Task: estimate the r²SCAN result for a Ga atom (neighbours O at 1.83, 1.85 and 1.89 Å; nearest metal Ga at 2.90 Å; 1.66 Å from the defect) with the most spin in its sphere at an O vacancy (charge +1; the missing O was bonded to 2 Ga and 1 Zn; nearest metals Ga at 1.7 Å, Ga at 1.9 Å, Zn at 2.3 Å, Ga at 3.6 Å and In at 3.8 Å) in amorphous InGaZnO4 of low density (4.75 g/cm³) (remark: a learned potential made the glass; this form is never the stable one in HSE06).
Answer: net s spin on the atom (in its PAW sphere) 0.053 electrons, net p spin on the atom (in its PAW sphere) 0.065 electrons and net d spin on the atom (in its PAW sphere) 0.015 electrons